compound	method	volume per atom [Å³/atom]
L10 NiPt	SCAN	12.7